DFT results

Q: What does DFT-PBEsol give for ZnSiAsP (I212121) (remark: without LO-TO splitting)?
A: The top optical phonon is 459 cm-1.

Q: What does HSE12 give for monoclinic ordered Cd0.2Mg0.4Zn0.4S0.2Te0.8 (No. 8)?
A: The theoretical band gap is 2.5 eV.

Task: estimate the DFT-PBEsol result for triclinic PbCd2S2Se (No. 1).
Answer: volume 23 Å³/atom

Q: What does PET-OMAD-S (machine-learned potential) give for MgCd2S2Se (I-4m2)?
A: The elastic constant C44 is 23.13 GPa, the Poisson's ratio (Hill average) is 0.369, the longitudinal speed of sound in a polycrystal is 4.202 km/s, the transverse speed of sound in a polycrystal is 1.915 km/s and the elastic Debye temperature is 219.7 K.